{"formula": "a-InGaZnO (In:Ga:Zn = 3:1:1)", "case": "In atom (bonded to 6 O; 3.74 Å from the defect) at an O vacancy holding two H (charge 0; as two H on metals; the missing O was bonded to 2 In and 2 Zn; nearest metals Zn at 1.9 Å, In at 2.2 Å, Zn at 2.5 Å, In at 2.5 Å and Zn at 3.0 Å)", "xc": "r2SCAN", "remark": "such values missed their lab check, which had only other elements; a learned potential made the glass", "nuclear quadrupole interaction constant C_Q(¹¹⁵In) [MHz]": 181, "EFG asymmetry parameter η": 0.44}
{"formula": "amorphous In-Ga-Zn oxide (In:Ga:Zn = 2:2:1)", "case": "In atom (bonded to 5 O at 2.09 to 2.23 Å) (the higher in coupling of 2 such), defect-free, quenched sample 5", "xc": "LAK on r2SCAN geometries", "remark": "such values missed their lab check, which had only other elements; a learned potential made the glass", "nuclear quadrupole interaction constant C_Q(¹¹⁵In) [MHz]": 281}
{"formula": "amorphous InGaO_x (In/Ga = 1/1)", "case": "In atom (bonded to 5 O at 2.09 to 2.23 Å), defect-free, quenched sample 3", "xc": "r2SCAN", "remark": "such values missed their lab check, which had only other elements; a learned potential made the glass", "nuclear quadrupole interaction constant C_Q(¹¹⁵In) [MHz]": 206, "EFG asymmetry parameter η": 0.60}
{"formula": "amorphous InGaO_x (In/Ga = 3/1)", "case": "In atom (bonded to 6 O; 3.81 Å from the defect) at an O vacancy holding one H (charge +1; as H on metal; the missing O was bonded to 3 In and 1 Ga; nearest metals Ga at 1.7 Å, In at 2.2 Å, In at 2.5 Å, Ga at 3.3 Å and In at 3.4 Å)", "xc": "HSE06 on r2SCAN geometries", "remark": "such values missed their lab check, which had only other elements; a learned potential made the glass", "nuclear quadrupole interaction constant C_Q(¹¹⁵In) [MHz]": -172}
{"formula": "amorphous In-Ga-Zn oxide (In:Ga:Zn = 4:1:1)", "case": "In atom (bonded to 6 O at 2.14 to 2.28 Å), defect-free, quenched sample 4", "xc": "LAK on r2SCAN geometries", "remark": "such values missed their lab check, which had only other elements; a learned potential made the glass; the sign means little, as η is near 1", "nuclear quadrupole interaction constant C_Q(¹¹⁵In) [MHz]": -156}
{"formula": "amorphous form of InGaZnO4", "case": "In atom (bonded to 5 O at 2.10 to 2.17 Å), defect-free, quenched sample 6", "xc": "LAK on r2SCAN geometries", "remark": "such values missed their lab check, which had only other elements; a learned potential made the glass; the sign means little, as η is near 1", "nuclear quadrupole interaction constant C_Q(¹¹⁵In) [MHz]": -108}
{"formula": "a-InGaZnO (In:Ga:Zn = 10:1:1)", "case": "In atom (bonded to 6 O at 2.06 to 2.38 Å), defect-free, quenched sample 1", "xc": "r2SCAN with semicore states", "remark": "such values missed their lab check, which had only other elements; a learned potential made the glass", "nuclear quadrupole interaction constant C_Q(¹¹⁵In) [MHz]": 253}
{"formula": "amorphous In-Ga-Zn oxide (In:Ga:Zn = 2:1:2)", "case": "In atom (neighbours O at 2.11, 2.19, 2.24, 2.26 and 2.27 Å; H at 1.86 Å; nearest metal In at 3.26 Å; 1.86 Å from the defect) at interstitial H (charge -1; as H on metal; nearest metals In at 1.9 Å, In at 2.0 Å, Zn at 3.1 Å, Zn at 3.3 Å and Zn at 3.5 Å)", "xc": "r2SCAN", "remark": "such values missed their lab check, which had only other elements; a learned potential made the glass; usually not the lowest form at this charge; includes a lasting rearrangement of the glass; the sign means little, as η is near 1", "nuclear quadrupole interaction constant C_Q(¹¹⁵In) [MHz]": 119, "EFG asymmetry parameter η": 0.90}
{"formula": "a-InGaZnO (In:Ga:Zn = 4:2:3)", "case": "In atom (neighbours O at 2.10, 2.11, 2.13, 2.15 and 2.26 Å; nearest metal Ga at 3.10 Å; 2.26 Å from the defect) at an O vacancy (charge +2; the missing O was bonded to 4 In; nearest metals In at 2.3 Å, In at 2.3 Å, In at 2.6 Å, In at 2.6 Å and In at 3.3 Å)", "xc": "r2SCAN", "remark": "such values missed their lab check, which had only other elements; a learned potential made the glass", "nuclear quadrupole interaction constant C_Q(¹¹⁵In) [MHz]": -232, "EFG asymmetry parameter η": 0.23}
{"formula": "amorphous In-Zn oxide (In:Zn = 2:1)", "case": "In atom (bonded to 6 O; 2.59 Å from the defect) at interstitial H (charge +1; as a hydroxyl; nearest metals In at 2.6 Å, In at 2.6 Å, Zn at 2.7 Å, Zn at 2.8 Å and Zn at 3.0 Å)", "xc": "HSE06 on r2SCAN geometries", "remark": "such values missed their lab check, which had only other elements; a learned potential made the glass; includes a lasting rearrangement of the glass; the sign means little, as η is near 1", "nuclear quadrupole interaction constant C_Q(¹¹⁵In) [MHz]": -164}
{"formula": "amorphous form of In2O3", "case": "In atom (bonded to 6 O; 3.84 Å from the defect) at an O vacancy (charge 0; the missing O was bonded to 3 In; nearest metals In at 1.9 Å, In at 2.4 Å, In at 3.1 Å, In at 3.7 Å and In at 3.8 Å)", "xc": "LAK on r2SCAN geometries", "remark": "such values missed their lab check, which had only other elements; a learned potential made the glass; the structure isn't a minimum in HSE06; it may ionize in a larger cell; includes a lasting rearrangement of the glass", "nuclear quadrupole interaction constant C_Q(¹¹⁵In) [MHz]": 60}
{"formula": "amorphous In-Ga-Zn oxide (In:Ga:Zn = 1:2:1)", "case": "In atom (bonded to 5 O; 3.01 Å from the defect) at an O vacancy holding two H (charge 0; as two H on metals; the missing O was bonded to 1 Ga and 3 Zn; nearest metals Zn at 1.7 Å, Zn at 1.9 Å, Zn at 1.9 Å, Ga at 2.4 Å and In at 3.5 Å)", "xc": "r2SCAN", "remark": "such values missed their lab check, which had only other elements; a learned potential made the glass; includes a lasting rearrangement of the glass", "nuclear quadrupole interaction constant C_Q(¹¹⁵In) [MHz]": -290, "EFG asymmetry parameter η": 0.73}